1. reaction Rh(acac)(cod)* → Rh(cyclo[CH2CH2CHCHCH2CHCHCH])(acac)* + H* on Rh(111) precovered with 11.4 Al per nm², 1.57 nm² cell, acac: acetylacetonate, cod: 1,5-cyclooctadiene: harmonic transition-state theory on rev-vdW-DF2 (remark: this method missed its lab check on clean surfaces' barriers; the layer has a lower arrangement that the search missed; the search may have missed a lower arrangement of the layer; may be too fast, as any rise to the separated fragments isn't counted) base-10 logarithm of the reactive sticking coefficient at 300 °C 0.0